First-principles data

When the Si2BAs (110) surface [I-42d, no. 122] is calculated with r²SCAN+rVV10, the surface energy per unit area is 1.8 J m-2.
When the (10-11) surface of Ca2Al3Ge [R-3m] is calculated with DFT-r2SCAN, the surface energy per unit area is 1.0 J m-2.
We ran DFT-r2SCAN on the Ca3Au3In (100) surface [Pnma, no. 62] and found that its surface energy per unit area is 0.8 J m-2.
We ran r²SCAN+rVV10 on the YCu2Ga3 (21-31) surface [P6/mmm, no. 191] and found that its surface energy per unit area is 1.4 J m-2.
We ran DFT-r2SCAN on the Hf2Mn3Ir (10-11) surface [P63/mmc, no. 194] and found that its surface energy per unit area is 2.3 J m-2.
When the Zr2TiC3 (10-12) surface [P-3m1, no. 164] is calculated with DFT-r2SCAN, the surface energy per unit area is 1.7 J m-2.
When the quadruple perovskite CaCu3Mn4O12 (503) surface [Im-3, no. 204] is calculated with DFT-r2SCAN (remark: may be polar), the surface energy per unit area is 1.6 J m-2.
When the La2AgN (010) surface [Cmcm, no. 63] is calculated with DFT-r2SCAN, the surface energy per unit area is 0.8 J m-2.
We ran DFT-r2SCAN on the Nd6OsTe2 (21-30) surface [P-62m, no. 189] and found that its surface energy per unit area is 0.7 J m-2.
We ran r²SCAN+rVV10 on the RhSb16Si16Te47 (001) surface [P1, no. 1] and found that its surface energy per unit area is 0.1 J m-2.
When the (001) surface of BiAuO2 [P21/m] is calculated with DFT-r2SCAN, the surface energy per unit area is 0.2 J m-2.
We ran DFT-r2SCAN on the Pt4Ag (01-15) surface [R-3m, no. 166] and found that its surface energy per unit area is 1.5 J m-2.
When the (10-11) surface of CoPtO2 [R-3m] (no spin) is calculated with DFT-r2SCAN, the surface energy per unit area is 2.2 J m-2.
We ran DFT-r2SCAN on the CsCl-type YZn (211) surface and found that its surface energy per unit area is 1.3 J m-2.
When the Zr2Ru5SiB2 (101) surface [P4/mbm, no. 127] is calculated with DFT-r2SCAN, the surface energy per unit area is 2.9 J m-2.
We ran r²SCAN+rVV10 on the Zr2AlN MAX phase (10-10) surface and found that its surface energy per unit area is 1.8 J m-2.
When the (20-21) surface of CaIn2P2 [P63/mmc] is calculated with DFT-r2SCAN (remark: may be polar), the surface energy per unit area is 0.8 J m-2.
We ran DFT-r2SCAN on the ordered In0.125Ga1.875GeS (22-1) surface [C2, no. 5] and found that its surface energy per unit area is 0.7 J m-2.
We ran DFT-r2SCAN on the CaMg3O4 (201) surface [Cmmm, no. 65] and found that its surface energy per unit area is 0.8 J m-2.
We ran DFT-r2SCAN on the MoNiP2 (10-10) surface [P63/mmc, no. 194] (NSP calculation) and found that its surface energy per unit area is 1.8 J m-2.
When the SrPd2Ag3 (0001) surface [P6/mmm, no. 191] is calculated with DFT-r2SCAN, the surface energy per unit area is 1.1 J m-2.
When the (201) surface of ZrTiZn2 [P4/mmm] is calculated with DFT-r2SCAN, the surface energy per unit area is 2.1 J m-2.
When the (11-20) surface of Ba3MgSb2O9 [P63/mmc] is calculated with r²SCAN+rVV10, the surface energy per unit area is 1.2 J m-2.
We ran DFT-r2SCAN on the (102) surface of CdGa2SnN4 [I-42m] and found that its surface energy per unit area is 1.6 J m-2.
When the Sr2GaRuO6 (010) surface [C2/m, no. 12] is calculated with DFT-r2SCAN, the surface energy per unit area is 1.3 J m-2.
When the ordered Sn0.25Ge0.75 (101) surface [P-4m2, no. 115] is calculated with r²SCAN+rVV10, the surface energy per unit area is 1.1 J m-2.
We ran DFT-r2SCAN on the (10-12) surface of Hf3C2N [P-3m1] and found that its surface energy per unit area is 1.8 J m-2.
We ran DFT-r2SCAN on the Pd5AgP (101) surface [P4/mmm, no. 123] and found that its surface energy per unit area is 1.4 J m-2.
When the ordered Hf0.5Zr0.5O2 (101) surface [P-4m2, no. 115] is calculated with DFT-r2SCAN, the surface energy per unit area is 1.3 J m-2.
We ran DFT-r2SCAN on the (111) surface of Tb5Zn4In [P4/mmm] and found that its surface energy per unit area is 1.2 J m-2.
When the (11-1) surface of Y15Ag16ScSe32 [P1] is calculated with DFT-r2SCAN, the surface energy per unit area is 0.6 J m-2.
When the TaNi7 (10-10) surface [P-6m2, no. 187] is calculated with DFT-r2SCAN, the surface energy per unit area is 2.3 J m-2.